DFT results

## tetragonal V₄Ru₂Pt₃ (I4/mmm, No. 139)
r2SCAN meta-GGA results
formation enthalpy: -0.41 eV/atom

## monoclinic Y₅AlSi₆O₂₁ (C2, No. 5)
GGA-PBEsol results
formation enthalpy: -3.23 eV/atom

## Ti9O17 (C2/m)
r2SCAN meta-GGA results
formation enthalpy: -3.27 eV/atom

## monoclinic Sr₂CuPaO₆ (P2₁/c, No. 14)
r2SCAN meta-GGA results
formation enthalpy: -2.80 eV/atom

## monoclinic Cs₄CuInGe₂S₈ (C2, No. 5)
HSEsol results
formation enthalpy: -0.90 eV/atom

## La16In14SnRuO48 (P-1)
r2SCANh results
formation enthalpy: -2.79 eV/atom

## hexagonal BaCu₂Si (P6₃/mmc, No. 194)
r2SCAN meta-GGA results
formation enthalpy: -0.29 eV/atom

## SrMgSi (Pnma)
r2SCAN meta-GGA results
formation enthalpy: -0.47 eV/atom

## monoclinic V₁₇S₃₂ (C2/m, No. 12)
r2SCAN meta-GGA results
formation enthalpy: -1.06 eV/atom

## cubic ScNb₃C₃ (Pm3̄m, No. 221)
r2SCAN meta-GGA results
formation enthalpy: -0.50 eV/atom

## triclinic SrCaW₂O₈ (P1̄, No. 2)
HSE06 hybrid DFT results
formation enthalpy: -2.64 eV/atom

## trigonal Ca₂PdC₆ (P3̄m1, No. 164)
r2SCAN meta-GGA results
formation enthalpy: -0.20 eV/atom

## orthorhombic V₂MnSi₆ (C222, No. 21)
r2SCAN meta-GGA results
formation enthalpy: -0.37 eV/atom

## monoclinic MoTeO₆ (P2₁/c, No. 14)
r2SCAN+U results
formation enthalpy: -1.45 eV/atom

## Sb15IF48 (Cm), no spin
optB86b-vdW results
formation enthalpy: -2.33 eV/atom

## trigonal Re₃B₄ (P3̄m1, No. 164)
r2SCAN meta-GGA results
formation enthalpy: -0.41 eV/atom

## Hg2Mn2O7 (Fd-3m)
r2SCAN meta-GGA results
formation enthalpy: -1.14 eV/atom

## tetragonal Tl₂InTi₁₅O₁₂Te₆ (P4/mmm, No. 123)
r2SCAN meta-GGA results
formation enthalpy: -2.03 eV/atom

## trigonal Au₂Sc₃Ta₂N₄ (P3̄m1, No. 164), spin polarization neglected
r2SCAN+rVV10 results
formation enthalpy: -1.50 eV/atom

## moganite (silica)
r2SCAN meta-GGA results
formation enthalpy: -3.02 eV/atom
observed: SiO2 (low quartz (α-quartz), P3121): formation enthalpy = -3.147 eV/atom (298 K)

## monoclinic GdAg₇V₈F₄₈ (C2/m, No. 12)
r2SCAN meta-GGA results
formation enthalpy: -2.70 eV/atom

## orthorhombic Zn₃GeO₂N₂ (Pmc2₁, No. 26)
HSE06 hybrid DFT results
formation enthalpy: -0.88 eV/atom

## tetragonal Ca₃Y₂Hf₇Al₂Te₅ (I4/mmm, No. 139)
GGA-PBEsol results
formation enthalpy: -0.90 eV/atom

## tetragonal CsIr₄Ga₃ (P4/mmm, No. 123)
r2SCAN+rVV10 results
formation enthalpy: 0.09 eV/atom

## orthorhombic molybdenum disilicide (Pnma, No. 62)
r2SCAN meta-GGA results
formation enthalpy: -0.46 eV/atom
observed: MoSi2 (I4/mmm): formation enthalpy = -130 kJ/mol

## SnSi9 (P2/c)
r2SCAN+rVV10 results
formation enthalpy: 0.05 eV/atom

## orthorhombic Ba₈Zr₃TiSe₄S₁₂ (Cmmm, No. 65)
vdW-DF3-opt2 results
formation enthalpy: -1.99 eV/atom

## FePd (C2/m)
r2SCAN meta-GGA results
formation enthalpy: -0.09 eV/atom

## monoclinic Ho₂Sc₃Se₆ (C2/m, No. 12)
r2SCAN meta-GGA results
formation enthalpy: -2.02 eV/atom

## GdCuO2 (R-3m)
HSE06 hybrid DFT results
formation enthalpy: -2.42 eV/atom

## orthorhombic Ca₇Cu₈NiO₁₆ (Fmm2, No. 42)
HSE06 hybrid DFT results
formation enthalpy: -1.70 eV/atom

## monoclinic vanadyl arsenate (P2₁/c, No. 14)
r2SCAN+rVV10 results
formation enthalpy: -1.87 eV/atom